We ran r²SCAN on an isolated sheet of TaSnTe4 (remark: doubtful: it includes the strain energy of another functional's geometry) and found that its formation energy per atom is -0.25 eV atom⁻¹.

We ran r²SCAN on ordered Mg0.25Cd0.25Zn0.5S (space group P3m1) (P3m1 order with 30% unlike pairs) and found that its formation energy per atom is -1.08 eV atom⁻¹.

When Mo3Co (space group Pm-3n) is calculated with PET-OMat-S (machine-learned potential), the formation energy per atom is 0.06 eV atom⁻¹.

We ran SCAN on LiAgP2Te6 (space group C2) (remark: doubtful: it includes the strain energy of another functional's geometry) and found that its formation energy per atom is -0.06 eV atom⁻¹.

When PbZnTe2 (space group R-3m) is calculated with SevenNet-0 (machine-learned potential), the formation energy per atom is -0.32 eV atom⁻¹.

We ran GGA-PBE on PTaO4 (space group Cmmm) and found that its formation energy per atom is -1.86 eV atom⁻¹.

We ran GGA-PBE on ordered WS1.5Se0.5 (space group P3m1) (remark: doubtful: it includes the strain energy of another functional's geometry) and found that its formation energy per atom is -0.78 eV atom⁻¹.

We ran GGA-PBEsol on ordered Ga0.5Al0.5N (space group Ima2) (remark: doubtful: it includes the strain energy of another functional's geometry) and found that its formation energy per atom is -1.21 eV atom⁻¹.

We ran vdW-DF-cx on Sr2Zr2Se3Te3 (space group Amm2) (remark: doubtful: it includes the strain energy of another functional's geometry) and found that its formation energy per atom is -1.29 eV atom⁻¹.

When SiSSe (space group P3m1) is calculated with r²SCAN+D3(BJ), the formation energy per atom is -0.53 eV atom⁻¹.

When NbVC (space group P3m1) is calculated with r²SCAN, the formation energy per atom is -0.55 eV atom⁻¹.

When CsKCdSe2 (space group P-4m2) is calculated with r²SCAN, the formation energy per atom is -0.80 eV atom⁻¹.

We ran GGA-PBE on Sc5In2N7 (space group C2/m) (C2/m order with 38% unlike pairs) and found that its formation energy per atom is -1.23 eV atom⁻¹.

We ran GGA-PBE on TiTaC (space group R3m) (remark: doubtful: it includes the strain energy of another functional's geometry) and found that its formation energy per atom is -0.61 eV atom⁻¹.

We ran DFT-LDA on Y4Sb2Se3 (space group P-43m) (remark: doubtful: it includes the strain energy of another functional's geometry) and found that its formation energy per atom is -0.95 eV atom⁻¹.

When SiSe2 (space group Pa-3) is calculated with PET-OMat-S (machine-learned potential) (remark: doubtful: it includes the strain energy of another functional's geometry), the formation energy per atom is 0.04 eV atom⁻¹. As measured, SiSe2 (phase not stated) has a formation enthalpy of -177.6 kJ/mol (single crystal, 298.15 K, fluorine combustion calorimetry).

When ordered In0.5Ga0.5As (space group P3m1) is calculated with GGA-PBE, the formation energy per atom is -0.26 eV atom⁻¹.

When LuScO3 (space group P3m1) is calculated with SevenNet-0 (machine-learned potential), the formation energy per atom is -3.55 eV atom⁻¹.

We ran r²SCAN on ordered Ta0.4Nb0.6P (space group C2/m) and found that its formation energy per atom is -0.64 eV atom⁻¹.

When ordered FeS0.25Te0.75 (space group Pmm2) is calculated with r²SCAN (remark: doubtful: it includes the strain energy of another functional's geometry), the formation energy per atom is -0.08 eV atom⁻¹.

When HfZrTiN3 (space group C2/m) is calculated with GGA-PBEsol, the formation energy per atom is -1.87 eV atom⁻¹.

When Cd2In3AlO8 (space group R-3m) is calculated with MACE-MPA-0 (machine-learned potential), the formation energy per atom is -1.82 eV atom⁻¹.

We ran DFT-LDA on TiReS4 (space group P-6m2) (remark: doubtful: it includes the strain energy of another functional's geometry) and found that its formation energy per atom is -1.08 eV atom⁻¹.

We ran RPBE on La3Sn2N3O4 (space group Immm) and found that its formation energy per atom is -1.55 eV atom⁻¹.

When Sr3Ru2SnO9 (space group Cmmm) is calculated with GGA-PBEsol (remark: doubtful: it includes the strain energy of another functional's geometry), the formation energy per atom is -2.07 eV atom⁻¹.

When Sc2PtCdZn2 (space group Amm2) is calculated with GGA-PBEsol, the formation energy per atom is -0.56 eV atom⁻¹.

We ran PET-OMAD-S (machine-learned potential) on ordered Ta0.5Nb0.5Bi (space group Imm2) and found that its formation energy per atom is 0.36 eV atom⁻¹.

When B2NP (space group P-6m2) is calculated with PBE+D3(BJ), the formation energy per atom is 0.18 eV atom⁻¹.

We ran GGA-PBEsol on ordered Ba0.5Sr0.5ZrO3 (space group Fm-3m) and found that its formation energy per atom is -3.38 eV atom⁻¹.

We ran GGA-PBEsol on TiSi5C5Sn (space group Pm) and found that its formation energy per atom is 0.10 eV atom⁻¹.

We ran PBEsol+D3(BJ) on HgBiAlTe4 (space group I-4) (remark: doubtful: it includes the strain energy of another functional's geometry) and found that its formation energy per atom is -0.09 eV atom⁻¹.

When shandite Ni3Pb2S2 is calculated with GGA-PBEsol, the formation energy per atom is -0.38 eV atom⁻¹.